Within revPBE, cubic VO<sub>2</sub> (vanadium(IV) oxide) in Fm-3m (remark: doubtful: it includes the strain energy of another functional's geometry) is found to have an energy per atom referenced to the I4/mmm structure of 435.0 meV per atom.